Compound	Symmetry	System	Method	Density of states N(E) averaged over approximately E_F ± 0.4 eV [states/eV per atom]
PbSi5Ge6	P3m1	at 1 GPa	PBEsol	0.169